HSE06+D3(BJ) gives Ta3SBr7 (Cm) ([010] axis strained by +3%, remaining dimensions unchanged) a calculated band gap of 1.60 eV.

DFT (PBEsol) gives LaLuO3 (Pnma) a calculated band gap of 4.16 eV. Experimentally, it has an optical gap of 5.6 eV (perovskite).

HSE06 hybrid DFT gives CsZnCdBO3Cl2 (R3) (at a pressure of 0.5 GPa) a calculated band gap of 4.82 eV.

HSE06 hybrid DFT predicts that rocksalt GaTe (at a pressure of 6 GPa) has a calculated band gap of 0.00 eV. As measured, GaTe (layered, C2/m) at ambient pressure has a band gap of 1.8 eV (0 K).